{"compound": "Au2AgSn", "space_group": "Amm2", "method": "DFT-r2SCAN", "ΔHf [eV per atom]": -0.02}
{"compound": "Pb3C2Ge", "space_group": "P3m1", "method": "PBE+SOC", "ΔHf [eV per atom]": 1.19}
{"compound": "ScAlSb2", "space_group": "P4/mmm", "method": "DFT (LDA)", "ΔHf [eV per atom]": -0.43}
{"compound": "BaHgSe2", "space_group": "R-3m", "method": "SevenNet-l3i5 (machine-learned potential)", "ΔHf [eV per atom]": -1.08}
{"compound": "TaNbN2", "space_group": "P321", "method": "MACE-MPA-0 (machine-learned potential)", "ΔHf [eV per atom]": -1.00}
{"compound": "NdFeCoGe2", "space_group": "I-4m2", "method": "DFT-PBEsol", "ΔHf [eV per atom]": -0.56}
{"compound": "MgZnCr2O6", "space_group": "R3", "method": "PBE+U", "ΔHf [eV per atom]": -2.15}
{"compound": "CsMoO3", "space_group": "Pm-3m", "method": "DFT-PBEsol", "remark": "doubtful", "ΔHf [eV per atom]": -1.91}
{"compound": "Sr2TiSnO6", "space_group": "Fm-3m", "method": "DFT-PBEsol", "ΔHf [eV per atom]": -2.80}
{"compound": "GaB3P4", "space_group": "Amm2", "system": "Imm2-ordered", "method": "DFT-PBE", "remark": "doubtful: it includes the strain energy of another functional's geometry", "ΔHf [eV per atom]": -0.17}
{"compound": "Mg2Zn3O5", "space_group": "R3m", "method": "DFT-PBE", "ΔHf [eV per atom]": -1.95}
{"compound": "Mn2SeTe", "space_group": "C222", "method": "MACE-MPA-0+D3(BJ) (machine-learned potential)", "remark": "doubtful", "ΔHf [eV per atom]": -0.24}
{"compound": "HfMo5N6", "space_group": "P-6m2", "method": "PET-MAD-S 1.6 (machine-learned potential)", "ΔHf [eV per atom]": -0.54}
{"compound": "Cd4SeTe3", "space_group": "P4/mmm", "method": "MACE-MPA-0 (machine-learned potential)", "ΔHf [eV per atom]": -0.34}
{"compound": "PbSi2", "space_group": "P3m1", "method": "DFT-PBEsol", "ΔHf [eV per atom]": 0.36}
{"compound": "Ba2SnS4", "space_group": "Ama2", "method": "DFT-PBEsol", "remark": "doubtful: it includes the strain energy of another functional's geometry", "ΔHf [eV per atom]": -1.46}
{"compound": "Sn3Si4C5Ge2", "space_group": "Cm", "method": "SCAN", "remark": "doubtful: it includes the strain energy of another functional's geometry", "ΔHf [eV per atom]": 0.39}
{"compound": "LiAuSb", "space_group": "P4/nmm", "method": "DFT-PBEsol", "ΔHf [eV per atom]": -0.19}
{"compound": "Sr3Hf2TaO9", "space_group": "P-3m1", "method": "DFT-PBEsol", "ΔHf [eV per atom]": -3.30}
{"compound": "Al4SbAs3", "space_group": "P-43m", "method": "PET-MAD-S 1.6+D3(BJ) (machine-learned potential)", "ΔHf [eV per atom]": -0.47}
{"compound": "Ni3Pd", "space_group": "P-3m1", "method": "DFT-PBEsol", "ΔHf [eV per atom]": 0.10}
{"compound": "GeZr2TiO8", "space_group": "C222", "method": "DFT-PBE", "remark": "doubtful: it includes the strain energy of another functional's geometry", "ΔHf [eV per atom]": -2.83}
{"compound": "PbSiAs2", "space_group": "P3m1", "method": "PET-MAD-S 1.6 (machine-learned potential)", "remark": "doubtful: it includes the strain energy of another functional's geometry", "ΔHf [eV per atom]": 0.03}
{"compound": "VTiSi2", "space_group": "P2_1/m", "method": "MACE-MPA-0 (machine-learned potential)", "ΔHf [eV per atom]": -0.61}